First-principles data

Compound; Space group; System; Method; Remark; Surface formation energy [J/m^2]
rutile zinc difluoride; #136; (110)-oriented surface, 6.8 Å film; PBE+D3(BJ); doubtful: it includes the strain energy of another functional's geometry; 0.51
lithium calcium orthosilicate; #121; (100)-oriented surface, 10.1 Å film; PET-MAD-S 1.6+D3(BJ) (machine-learned potential); -; 1.37
GaNi2Sb; #31; (100)-oriented surface, 5.5 Å film; PET-OMat-S (machine-learned potential); -; 1.11
CoSiTi; #62; (100)-oriented surface, 12.2 Å film; SevenNet-l3i5 (machine-learned potential); -; 2.21
Al3Ir; #194; (11-20)-oriented surface, 8.6 Å film; PET-OMAD-S (machine-learned potential); -; 1.36
B2 MgSc; Pm-3m; (110) surface, 15.1 Å film; r2SCAN+rVV10; -; 1.28
O5TiW; #31; (100)-oriented surface, 7.6 Å film; vdW-DF-C09; doubtful: it includes the strain energy of another functional's geometry; 0.75
CdHgTe2; #156; (11-20)-oriented surface, 7.0 Å film; PBE; -; 0.14